{"compound": "Si(nPr)(OMe)3 adsorbed on hydroxylated monoclinic ZrO2(-111), with 4.5 bridging OH per nm²", "system": "coverage 0.75 per nm², intact", "method": "RPBE-D3//r²SCAN+rVV10", "remark": "not checked against measurements; a bond of the surface opens", "adsorption energy, negative when adsorption is favourable [eV]": -1.59}
{"compound": "clean anatase TiO2 (101) slab", "system": "ligand transfer O* + SF4 → O-SF3* + F*, which hands F to a top Ti atom (originally bonded to 5 O), 1.55 nm² cell", "method": "ωB97M-V//r²SCAN+rVV10", "remark": "not checked against measurements", "reaction energy relative to the separated reactants [eV]": -1.03, "lowest reaction energy found among the sites, separated reactants to product [eV]": -1.14}
{"compound": "InGaZnO4", "space_group": "P2/m", "system": "vacancy of O next to interstitial H, with its cations ordered, in its lowest form at each charge", "method": "HSE06 hybrid DFT", "remark": "not checked against measurements", "ΔE_form at ε_vol = -1.5% (hydrostatic), q = +1, E_F at VBM [meV]": 4, "ΔE_form at ε_vol = +1.5% (hydrostatic), q = +1, E_F at VBM [meV]": -9, "formation enthalpy change of the defect in charge state +1 with -2% equibiaxial strain in the (001) plane, Fermi energy at the valence-band edge [meV]": -159, "formation enthalpy change of the defect in charge state +1 with +2% equibiaxial strain in the (001) plane, Fermi energy at the valence-band edge [meV]": 122, "ΔE^f (q = +1, E_F = E_v, σ ∥ [100], ε = -1%) [meV]": -8, "ΔE^f (q = +1, E_F = E_v, σ ∥ [100], ε = +1%) [meV]": 5}
{"compound": "adsorbate-free Cu (111) facet", "system": "surface Cu atom (bonded to 9 Cu, and to 2 C of the adsorbate; level with the adsorbate-free surface's top heavy atom) beside intact adsorbed hexafluorobutadiene, coverage 1.14 per nm²", "method": "r²SCAN on r²SCAN+rVV10 geometries", "Cu Bader charge (ground state) [e]": 0.08, "Bader atomic charge q(Cu) in the core-hole final state, hole charge counted [e]": 0.58}
{"compound": "gas-phase dissociation Sb(vinyl)Cl2⁻ → SbCl2⁻ + C2H3", "method": "ωB97M-V//ωB97X-D3(BJ)", "remark": "not checked against measurements; a ground state's spin is unsure", "dissociation energy at 0 K [eV]": 2.67}
{"compound": "interstitial carbon within the layer of free-standing single-layer 2H-WSe2", "method": "r²SCAN+rVV10", "remark": "the same atoms are lower as another defect; such values missed their lab check", "E(+1/0) - E_VBM [eV]": -0.18, "E_CBM - E(+1/0) [eV]": 1.88, "defect level ε(+1/0) with respect to the vacuum level [eV]": -5.53}
{"compound": "CH2CHI adsorbed on Ir(111)", "method": "detailed balance with unit sticking on r²SCAN+rVV10//rev-vdW-DF2", "remark": "the same calculation in rev-vdW-DF2 missed its lab check on binding energies; some starts fell apart, so it may be short-lived", "log10(k_des/s⁻¹) at 200 °C": -5.3, "log10(k_des/s⁻¹) at 300 °C": -1.3, "log10(k_des/s⁻¹) at 400 °C": 1.5}
{"compound": "wurtzite AlN with Sc on 33.3% of the cation sites", "system": "(0001) film at -2% biaxial strain, one quasi-random Al32Sc16N48 cell", "method": "r²SCAN+rVV10", "remark": "this method missed its lab check", "k_t² [%]": 10.8}
{"compound": "Te-doped Si3Ge (P-4m2, 6.25% of Ge sites substituted, 7.5×10²⁰ cm⁻³)", "system": "ordered alloy, periodic array of neutral dopants, at the undoped r2SCAN lattice, no spin-orbit coupling", "method": "HSE06 on r²SCAN geometries", "remark": "not checked against measurements", "E_F relative to the CB edge (undoped host, rigid bands, equal number of added electrons) [eV]": 0.540, "electronic density of states at E_F from the undoped band structure, rigidly filled with the same number of conduction electrons [per eV per cm³]": 6.8e+21}
{"compound": "β-Si3N4", "system": "vacancy-P pair (V_N–P_Si), charge -3, spin 1/2, on the N site with 3 Si at a mean 1.74 Å, about Cs symmetry, nucleus: N with 2 Si at 1.62 to 1.63 Å, 2.75 Å from the atom with the most spin", "method": "PBEsol on HSE06 geometries", "remark": "its atoms moved far from the named sites", "isotropic hyperfine parameter A_iso of ¹⁴N [MHz]": 43.3, "b(¹⁴N) in A∥ = a + 2b [MHz]": 5.81, "¹⁴N quadrupole coupling constant e²qQ/h [MHz]": -1.23, "Voronoi spin population of the atom [electrons]": 0.137}
{"compound": "C at the coherently matched interface of an h-BN bilayer with Cu(111)", "system": "most stable site, one solute atom per 0.66 nm², matched at 1:1 surface cells, rotated by 0°, BN strained by 0.7% and 0.7%", "method": "r²SCAN+rVV10", "remark": "an idealized interface, with no sites tried inside the BN", "solute-to-nearest-Cu distance for the C solute [Å]": 1.87, "Q_Bader(C solute) [e]": -1.00, "Hirshfeld-projected local moment on the C impurity atom [Bohr magnetons]": 0.00, "site volume of the C solute from Voronoi tessellation [Å³]": 7.2}
{"compound": "Al substituting for Ni at the (011) twin boundary in MnP-type NiSi", "system": "substituting on the most compressed Ni site, one solute atom per 0.66 nm²", "method": "r2SCAN meta-GGA", "remark": "not checked against measurements", "energy of the segregated solute minus that of the solute on a substitutional site in bulk NiSi [eV]": -0.02}
{"compound": "polar orthorhombic (Pca21) ZrO2 with La on 6.25% of the cation sites and Nb on 6.25% of the cation sites", "system": "stress-free, one quasi-random Zr28La2Nb2O64 cell", "method": "r²SCAN+rVV10", "remark": "not checked against measurements", "lattice parameter a [Å]": 5.293, "b-axis length [Å]": 5.097, "lattice constant c [Å]": 5.116}
{"compound": "gaseous HfCl(NH2)", "system": "name: amidochlorohafnium", "method": "B2GP-PLYP-D3(BJ)//ωB97X-D3(BJ)", "remark": "not checked against measurements; the spin-orbit correction may lower a closed shell slightly too much", "VIE [eV]": 7.24, "adiabatic ionisation energy [eV]": 6.87, "EA (vertical) [eV]": 0.55, "EA_adiab [eV]": 0.69}
{"compound": "TiO2 (anatase, 8 f.u.) with Ti partially replaced by 1 Mg and 2 Sb", "system": "lowest arrangement found, stress-free, space group P2, the ideal anatase cell's axes a ≤ b, single domain at 0 K and fixed strain", "method": "DFT-LDA", "remark": "the same calculation in r2SCAN+rVV10 missed its lab check", "dielectric constant along b between fields of ±1 MV/cm": 26.9, "change in b-axis polarization from 0 to 1 MV/cm, for the stiffer sign of the field [μC/cm2]": 2.29, "energy-storage density W at E = 1 MV/cm (E ∥ b, stiffer polarity) [J/cm³]": 1.14, "ΔP_b from 0 to 1 MV/cm (E ∥ b, softer sense) [μC/cm2]": 2.30, "dielectric energy density at 1 MV/cm applied in the more easily polarised sense of the b axis [J/cm³]": 1.14}
{"compound": "chlorinated m-HfO2(-111), terminal Cl 2.3 nm⁻², bridging Cl 6.9 nm⁻²", "system": "etch step *HfCl2 + HCl(g) → *HfCl2-Cl + H (on 1 O) (HCl splitting its H-Cl bond), at a site where one Hf atom starts bonded to O at 1.98, O at 2.03, O at 2.06, O at 2.17, O at 2.31, Cl at 2.42, Cl at 2.73 Å, 1.31 nm² cell", "method": "r²SCAN+rVV10", "remark": "includes the strain of a crowded layer", "change in zero-point energy from the adsorbed state to the transition state [eV]": -0.03, "change in zero-point energy from the separated reactants to the transition state [eV]": 0.01, "zero-point vibrational energy correction to the adsorption energy before reaction [eV]": 0.04, "zero-point correction to ΔE_r, infinitely separated reactants to product [eV]": 0.15}